Calculated properties

- Pd₁₂CuB₄ (Im3̄): r²SCAN unscreened intraband plasma energy 3.64 eV, Q_LSP (−ε′/ε″) at 633 nm 0.12, αs (opaque sample) 42 %, light transmittance τv of a 10 nm layer 25 %, mean imaginary dielectric constant ε₂ due to interband transitions at wavelengths of 800 to 2500 nm 30
- CsFeCr₂O₈ (P3̄): r2SCAN + SOC MAE/V 0.038 MJ/m³, magneto-crystalline anisotropy energy E_MCA 0.047 meV per magnetic atom
- ZrTaAlC (P-3m1): r²SCAN reflectivity for light of wavelength 450 nm 44 %, reflectivity for light of wavelength 550 nm 43 %, reflectivity for light of wavelength 633 nm 46 %, reflectivity for light of wavelength 650 nm 47 %
- WFe₃Ir₄ (C2/m): r²SCAN worst-axis resistivity scaling figure of merit ρ0 × λ 16.1 ×10⁻¹⁶ Ω m², spin polarisation of the current 32 %
- LaAgO₃ (R3̄c): r²SCAN Im ε_inter at ħω = 3 eV 3.8, Im ε_inter at ħω = 5 eV 1.0
- C₆H₁₂FeN₈O₈ (P1̄): r2SCAN+rVV10 electron occupation of the 2p subshell per nitrogen atom 2.9, mean energy of the filled nitrogen 2p states measured from the valence band edge -6.00 eV, electron occupation of the 1s subshell per hydrogen atom 0.4, mean energy of the filled hydrogen 1s states measured from the valence band edge -7.97 eV
- DyMg₂Cu₉ (P6₃/mmc): r²SCAN ωp 4.53 eV, Fermi velocity vF (rms) 5.23 ×10⁵ m/s, product of resistivity and mean free path 13.7 ×10⁻¹⁶ Ω m², smallest intraband plasma frequency 3.49 eV, maximum plasma frequency 6.11 eV, resistivity × MFP along the best axis 8.06 ×10⁻¹⁶ Ω m²
- Mg₆InSn₅ (Immm): r²SCAN wavelength of the reflectance dip 670 nm, dip reflectance 66 %